Compound, Symmetry, Method, Result
SrMgSi2O6, "P-1, no. 2", r²SCAN, heat of formation -3.15 eV atom⁻¹
ZnSe doped to 10^17.25 cm⁻³ with nitrogen and grown at 1000 °C in 10^0 bar of hydrogen with the anion chemical potential a fraction 0 of the way from the anion-poor to the anion-rich limit, -, r²SCAN, log10 of the free hole concentration p in cm⁻³ 17.12; solid solubility as log10(atoms/cm³) 19.39; supersaturation of the dopant -0.829 eV